Simulation summary

Compound, Space group, Theory, Result, experiment
tetragonal Ag1 Fe1 O2, I-4m2, r2SCAN+U, density ρ 5.08 g/cm³, "Ag1 Fe1 O2 (delafossite, R-3m): density 6.39 g/cm³ (single crystal, Berman balance in toluene)"
KTi2VO6, C2/m, r2SCAN+rVV10, density ρ 3.59 g/cm³; energy above the convex hull of competing phases 12 meV atom⁻¹; E_coh per atom 6.31 eV per atom, -